Calculated properties

r2SCAN+rVV10 predicts that the (11-20) surface of V2MnCo3 (space group P-3m1) has a work function of 4.65 eV.
r2SCAN gives the (100) face of Fe5Pt3 (space group I4/mmm) a work function of 4.41 eV.
r2SCAN gives the (210) face of cobalt monosilicide (space group P21/c) (non-spin-polarized) a work function of 4.87 eV. When CoSi (P213) is measured, the work function is 4.87 eV (polycrystal).
r2SCAN predicts that the (10-14) face of Bi2In3Li3 (space group R-3m) has a work function of 3.90 eV.
r2SCAN predicts that the (10-13) face of hexagonal iron monogermanide (space group P6/mmm) has a work function of 4.67 eV.
r2SCAN predicts that the (043) surface of HfTi10MnB24 (space group Cmmm) has a work function of 4.43 eV.
r2SCAN predicts that the (21-1) face of HfNTi4 (space group C2/c) has a work function of 3.49 eV.
r2SCAN predicts that the (111) face of Ni5Pt2 (space group C2/m) has a work function of 4.66 eV.
r2SCAN predicts that the (10-10) surface of NaCrTe2 (space group P63mc) has a work function of 4.86 eV.
r2SCAN predicts that the (11-22) face of NiAs-type iron monoantimonide (space group P63/mmc) has a work function of 4.54 eV.
r2SCAN+rVV10 gives the (101) face of Mn2Nb (space group I4/mmm) a work function of 4.01 eV.
r2SCAN+rVV10 gives the (110) face of FeGaMnTi (space group F-43m) a work function of 4.50 eV.
r2SCAN predicts that the (311) surface of MnBe2 (space group Fd-3m) has a work function of 4.48 eV.
r2SCAN predicts that the (113) face of Co6NiTa (space group P4/mmm) has a work function of 4.66 eV.
r2SCAN+rVV10 gives the (1-11) face of As8CdMg (space group P-1) a work function of 5.13 eV.
r2SCAN predicts that the (11-2) face of Co2CrSi2V (space group P21/m) has a work function of 4.60 eV.